First-principles data

elementary step Al(CH3)2* + * → Al(CH3)* + CH3* on Ru(10-11) / rev-vdW-DF2 (remark: this method missed its lab check) / forward activation barrier from the adsorbed reactant: 0.02 eV
the reaction MoCl4* → MoCl3* + Cl* on Mo(110) precovered with 7.1 CH3 per nm², 1.12 nm² cell / RPBE//rev-vdW-DF2 (remark: the reactant is unbound in this method, so this means little) / forward activation barrier from the adsorbed reactant: 0.69 eV
elementary step Ir(CH3NC(CH3)NCH2)(ads) → Ir(ads) + CH3NC(CH3)NCH2(ads) on the Ir(111) surface / RPBE//rev-vdW-DF2 / forward activation barrier from the adsorbed reactant: 1.23 eV
the reaction AlCpCl2* → AlCpCl* + Cl* on Al/Rh-terminated RhAl(110) / r²SCAN+rVV10//rev-vdW-DF2 (remark: the same calculation in rev-vdW-DF2 missed its lab check) / forward activation barrier from the adsorbed reactant: 0.22 eV / transition-state energy referenced to the vapour-phase reactant: -2.77 eV
fragmentation (CH3)3CNH2(a) → CH3C(CH3)CH3(a) + NH2(a) on (10-11)-oriented ε-TaN with nitrogen termination / RPBE//rev-vdW-DF2 (remark: further bonds break past the saddle) / forward activation barrier from the adsorbed reactant: 1.23 eV / transition-state energy referenced to the vapour-phase reactant: 0.17 eV
CH3CH* → CH3C* + H* on the Sc/Si-terminated ScSi(010) surface (lattice constants c < a < b) / RPBE//rev-vdW-DF2 / forward activation barrier from the adsorbed reactant: 0.99 eV
the reaction Rh(acac)(CO)2* → Rh(CH3C(O)CHC(CH2)O)(CO)2* + H* on Rh(111) precovered with 5.1 O per nm², 1.57 nm² cell, acac: acetylacetonate / RPBE//rev-vdW-DF2 (remark: the reactant is unbound in this method, so this means little) / forward activation barrier from the adsorbed reactant: 0.72 eV
the reaction SiFI2* → SiI2* + F* on Si-terminated tetragonal MoSi2(112) / rev-vdW-DF2 (remark: this method missed its lab check; only an estimate, as no saddle converged) / forward activation barrier from the adsorbed reactant: 0.48 eV